Computed values

monoclinic Hf1 N6 Ti4 Zr1 (C2/m, no. 12), ε = +2.4% along [001], all other strain components zero
functional: DFT-r2SCAN
avg. NN distance r_NN: 2.168 angstrom
minimum distance from Zr to its nearest neighbors: 2.252 angstrom
maximum first-shell bond length around zirconium: 2.267 angstrom

rhombohedral C5 Nb1 Ta2 W2 (R-3m, no. 166), +3% (0001) biaxial strain, out-of-plane dimension fixed
functional: DFT-PBEsol
avg. NN distance r_NN: 2.232 angstrom
minimum distance from C to its nearest neighbors: 2.199 angstrom
maximum first-shell bond length around carbon: 2.276 angstrom

monoclinic O9 Pb3 Ti2 Zr1 (Pm, no. 6), +1.6% (010) biaxial strain, out-of-plane dimension fixed
functional: DFT-PBE
avg. NN distance r_NN: 2.024 angstrom
minimum distance from O to its nearest neighbors: 1.733 angstrom
maximum first-shell bond length around oxygen: 2.156 angstrom

rhombohedral Hf2 Nb1 O8 Zr1 (R3m, no. 160), at the lattice parameters of Hf₂ZrGeO₈
functional: DFT-r2SCAN
avg. NN distance r_NN: 2.147 angstrom
mean Nb-site bond distance (CN = 8): 2.145 angstrom

triclinic Ge1 O6 Si1 Sn1 (P1, no. 1), +2.4% (010) biaxial strain, out-of-plane dimension fixed
functional: DFT-PBEsol
avg. NN distance r_NN: 1.708 angstrom
minimum distance from Sn to its nearest neighbors: 1.945 angstrom
maximum first-shell bond length around tin: 1.952 angstrom

rhombohedral Co1 Ni2 Ru1 Si8 (R3m, no. 160), +0.75% [1-100]/[0001] shear strain
functional: DFT-PBEsol
avg. NN distance r_NN: 2.311 angstrom
minimum distance from Ni to its nearest neighbors: 2.307 angstrom
maximum first-shell bond length around nickel: 2.390 angstrom

CuI2, sheet
functional: DFT-PBEsol
avg. NN distance r_NN: 2.731 angstrom
vertical height h between the lowest and highest atoms: 3.193 angstrom
unit-cell parameter a: 3.837 angstrom
mean Cu-site bond distance (CN = 6): 2.731 angstrom

ordered Ta₀.₇₅Nb₀.₂₅Se₂, two-dimensional (2D) nanosheet
functional: DFT (LDA)
avg. NN distance r_NN: 2.533 angstrom
vertical height h between the lowest and highest atoms: 3.473 angstrom
unit-cell parameter a: 3.401 angstrom
unit-cell parameter b: 11.74 angstrom
mean Nb-site bond distance (CN = 6): 2.598 angstrom